First-principles data

DFT (r2SCAN) predicts that a (0001) slab of In<sub>3</sub>Pt<sub>2</sub> (about 11 Å thick, with Ga for the outermost In) (remark: doubtful) has a WF of 4.87 eV. HSEsol gives Sn<sub>4</sub>AuNi<sub>2</sub>(11-20) in R-3m (4.2 Å film) a WF of 4.61 eV. optB88-vdW gives the (100) surface of Zr2TiN2 in C2/m (9.2 Å film) (remark: doubtful: the pseudopotential, basis or grid may have caused an error) a WF of 3.13 eV. r²SCAN+rVV10 gives the (10-11) surface of Co5Ge3 in P63/mcm (9.3 Å film) a WF of 4.53 eV.